Cl loss from adsorbed SiH2Cl2 to give SiH2Cl* and Cl* on the Ni/Si termination of NiSi(111) after preadsorption of 1.7 CH2CHCH2/nm², in-plane cell area 1.16 nm² by optB88-vdW//rev-vdW-DF2 (remark: not checked against measurements) → reaction energy for separately adsorbed reactants and products -1.38 eV
the reaction cyclo[C(CH3)(SiI)CHCHCHCH]* → (MeCp)* + SiI* on Si-terminated HfSi(210) (axes b < c < a) by optB88-vdW//rev-vdW-DF2 (remark: not checked against measurements) → reaction energy for separately adsorbed reactants and products -0.43 eV
H-covered Ge(111) with one adatom bound to each topmost Ge, etch step (*Ge)3GeH + Br(g) → (*Ge)3Ge• + HBr(g) (Br• taking H), simulation cell of 1.25 nm² by HSE06-D3(BJ)//r2SCAN+rVV10 with a ωB97M-V cluster correction (remark: not checked against measurements; without the halogen atom's spin-orbit coupling) → E_rxn (non-interacting products minus non-interacting reactants) -0.69 eV, ΔE (separated reactants → adsorbed products) -0.84 eV
the reaction SiHI3* → SiHI2* + I* on Co/Si-terminated CoSi2(110) by RPBE//rev-vdW-DF2 (remark: not checked against measurements) → reaction energy for separately adsorbed reactants and products -1.18 eV
(10-10) face of AlN with no preadsorbed species, etch step CF3I(g) → CF2 (on 1 Al) + F (on 1 Al) + I (on 1 Al), where the CF2 is held only through its F, with no bond from its C to the surface (CF3I breaking its C-I bond), simulation cell of 0.93 nm² by rev-vdW-DF2//r2SCAN+rVV10 (remark: not checked against measurements; a far lower form of the product probably exists) → reaction energy from separated reactants to product -0.72 eV
SiO2(101) surface (α-cristobalite) bearing 4.9 OH/nm² as single silanols, reaction O-Co(C5H5)* + MeOH → O-Co(OMe)* + CpH (co-reactant's ligand exchange; following O-H* + CoCp2 → O-Co(C5H5)* + CpH; the grafted Co is bonded to one O and one OH of the surface), A = 1.63 nm² per surface cell by r2SCAN+rVV10 (remark: not checked against measurements; the reference surface isn't in its lowest form; the reference surface relaxed to a lower form) → reaction energy with both reactants and products at infinite separation 0.51 eV, ΔE_rxn from the separated reactants to the adsorbed products, prior to desorption -0.62 eV, E_des of the gaseous product 1.13 eV
SiClI2* → SiClI* + I* on the Mo/Si-terminated (110) surface of tetragonal MoSi2 by r2SCAN+rVV10//rev-vdW-DF2 (remark: not checked against measurements) → reaction energy for separately adsorbed reactants and products -0.03 eV
H loss from adsorbed SiH2Cl2 to give SiHCl2* and H* on the Co/Si termination of CoSi(100) after preadsorption of 4.3 PF3/nm², in-plane cell area 1.17 nm² by RPBE//rev-vdW-DF2 (remark: not checked against measurements) → reaction energy for separately adsorbed reactants and products 0.06 eV
the reaction OH* → H* + O* on Hf/N-terminated HfN(100) by RPBE//rev-vdW-DF2 (remark: not checked against measurements) → reaction energy for separately adsorbed reactants and products -0.01 eV
SiCO glass without hydrogen (carbon content 9 at.%, represented by Si42C10O64), reaction Si-C + CH3OH → Si-OCH3 + H-C of one molecule with one Si-C bond, at one bond of length 1.94 Å chosen for a low saddle-point energy, nearest neighbours 3 O and 1 C for the attacked Si and 4 Si for the leaving C (at 106°, 110° and 114° relative to the bond) by PBE0-D3(BJ) on r2SCAN+rVV10 geometries (remark: the same calculation in r2SCAN+rVV10 missed its lab check on reaction energies; the glass is a bond-switching model) → product-state energy with the free molecule plus empty glass as the zero of energy (negative = more stable) -1.25 eV
hydrogen loss from adsorbed CH3CH2OH (CH3CH2OH* → CH2CH2OH* + H*) on the Ir(111) slab carrying 1.9 preadsorbed C5H4Me groups per nm², in-plane cell area 1.61 nm² by r2SCAN+rVV10//rev-vdW-DF2 (remark: not checked against measurements) → reaction energy for separately adsorbed reactants and products -0.24 eV
the reaction CH3CCH3* → CH3CCH2* + H* on Al-terminated Ni2Al3(10-11) by r2SCAN+rVV10//rev-vdW-DF2 (remark: not checked against measurements) → reaction energy for separately adsorbed reactants and products -0.04 eV